Calculated properties

hexagonal Al3PAs2 in P63mc by DFT (r2SCAN) => lowest optical phonon frequency at Γ (imaginary shown as negative) 48.72 1/cm, average lattice thermal conductivity at 300 K 55.40 W/m-K, lattice thermal conductivity κ_⊥ (normal to c) at 300 K 63.82 W/m-K, phonon thermal conductivity along the c-axis at 300 K 38.57 W/m-K, mean κ_lat of the monoisotopic crystal at T = 300 K 55.40 W/m-K
rhombohedral Pb3SnSe3Te in R3m, (0001) plane strained biaxially by -3%, remaining dimensions unchanged by DFT-PBEsol => lowest optical phonon frequency at Γ (imaginary shown as negative) 45.02 1/cm
orthorhombic SrAg2GeS4 in I222 by DFT (r2SCAN) => lowest optical phonon frequency at Γ (imaginary shown as negative) 53.74 1/cm
Ta2Nb7 in C2/m, +2% biaxial strain in the (100) plane by PET-MAD-S 1.6 (machine-learned potential) => lowest optical phonon frequency at Γ (imaginary shown as negative) 73.79 1/cm